1. SiMeCl3 adsorbed on amorphous SiO2 with 4.1 OH per nm², non-dissociative adsorption, θ = 0.69 nm⁻²: r2SCAN+rVV10 (remark: one small patch, and a learned potential made the glass; the surface is metastable, as it has a lower form) net charge of the adsorbed species by Bader partitioning 0.03 e, vacuum level shift ΔE_vac due to adsorption -0.24 eV
2. HI on clean Cu(111), non-dissociative adsorption, θ = 1.14 nm⁻²: r2SCAN+rVV10 (remark: at best metastable, as a reacted form is lower in r2SCAN+rVV10) net charge of the adsorbed species by Bader partitioning 0.09 e, work function shift upon adsorption -0.69 eV
3. SiI₃* on ScSi(010) (Sc/Si termination, cell with c < a < b): rev-vdW-DF2 (remark: the program warned about an electronic state; some starts fell apart, so it may be short-lived) net charge of the adsorbed species by Bader analysis -1.11 e, adsorption-induced work function change at a coverage of one adsorbate per 1.16 nm² 1.21 eV, harmonic ν_max of the adsorbate 277 cm^-1
4. CH₃C(O)CHC(CH₂)O on Si/Rh(111) at an Si precoverage of 15.9 atoms/nm², surface cell area 1.57 nm²: rev-vdW-DF2 net charge of the adsorbed species by Bader analysis -2.64 e, adsorbate-induced work function change -0.48 eV, harmonic ν_max of the adsorbate 3168 cm^-1
5. SiI₃ on Mo(111): rev-vdW-DF2 (remark: some starts fell apart, so it may be short-lived) net charge of the adsorbed species by Bader analysis -0.69 e, adsorption-induced work function change at a coverage of one adsorbate per 1.2 nm² -0.03 eV, harmonic ν_max of the adsorbate 328 cm^-1
6. Si(OEt)4 adsorbed on TiN(111), with a full layer of O in the places of the next N, non-dissociative adsorption, θ = 0.68 nm⁻²: r2SCAN+rVV10 (remark: an idealized termination; a bond of the surface opens) net charge of the adsorbed species by Bader partitioning 0.18 e, work function shift upon adsorption -1.92 eV
7. H2O2 adsorbed on Si(100)-(2×1), with one Cl on each dimer atom, coverage 0.85 per nm², intact: r2SCAN+rVV10 (remark: at best metastable, as a reacted form is lower in r2SCAN+rVV10) net charge of the adsorbed species by Bader partitioning -0.06 e, vacuum level shift ΔE_vac due to adsorption -0.22 eV
8. SiBrCl2 adsorbed on Si-terminated NbSi2(10-12): rev-vdW-DF2 net charge of the adsorbed species by Bader analysis -0.52 e, adsorption-induced work function change at a coverage of one adsorbate per 1.53 nm² 0.26 eV, harmonic ν_max of the adsorbate 474 cm^-1
9. B2H6 adsorbed on fluorinated monoclinic HfO2(-111), with 18.3 F per nm², coverage 0.76 per nm², intact: r2SCAN+rVV10 (remark: the surface is metastable, as it has a lower form) net charge of the adsorbed species by Bader partitioning 0.07 e, vacuum level shift ΔE_vac due to adsorption -0.31 eV
10. CH₂CN adspecies on the Si-terminated (011) surface of IrSi (cell axes b < a < c): rev-vdW-DF2 net charge of the adsorbed species by Bader analysis -0.75 e, adsorption-induced work function change at a coverage of one adsorbate per 1.57 nm² -0.37 eV, harmonic ν_max of the adsorbate 3038 cm^-1
11. SiH₄ adsorbed on the clean NiO(100) surface, non-dissociative adsorption, θ = 0.73 nm⁻²: r2SCAN+rVV10 (remark: no Hubbard U) net charge of the adsorbed species by Bader partitioning 0.30 e, vacuum level shift ΔE_vac due to adsorption 0.21 eV, adsorbate magnetic moment, Hirshfeld spin analysis, magnitude 0.02 μB
12. CCCC(CF₂)O(ads) on Al-terminated CuAl₂(001), θ phase: rev-vdW-DF2 net charge of the adsorbed species by Bader analysis -3.46 e, adsorption-induced work function change at a coverage of one adsorbate per 1.46 nm² 0.58 eV, harmonic ν_max of the adsorbate 1686 cm^-1
13. phenol adsorbed on bare CoSi2(111), ending in a Si-Co-Si trilayer, non-dissociative adsorption, θ = 0.91 nm⁻²: r2SCAN+rVV10 net charge of the adsorbed species by Bader partitioning -1.14 e, work function shift upon adsorption -0.68 eV
14. XeF2 adsorbed on 4H-SiC(0001), with one H on each top Si atom, coverage 1.02 per nm², intact: r2SCAN+rVV10 (remark: at best metastable, as a reacted form is lower in r2SCAN+rVV10) net charge of the adsorbed species by Bader partitioning -0.02 e, vacuum level shift ΔE_vac due to adsorption 0.00 eV
15. Sc(MeCp)3 adsorbed on hydroxylated α-Al2O3(0001), with 15.3 bridging OH per nm², coverage 0.73 per nm², intact: r2SCAN+rVV10 (remark: partly dissociated, with a bond stretched by over 18%) net charge of the adsorbed species by Bader partitioning -0.01 e, vacuum level shift ΔE_vac due to adsorption 0.16 eV
16. OH on the clean bixbyite Y₂O₃(111) surface, non-dissociative adsorption, θ = 0.52 nm⁻²: r2SCAN+rVV10 net charge of the adsorbed species by Bader partitioning -0.81 e, vacuum level shift ΔE_vac due to adsorption -0.13 eV, adsorbate magnetic moment, Hirshfeld spin analysis, magnitude 0.00 μB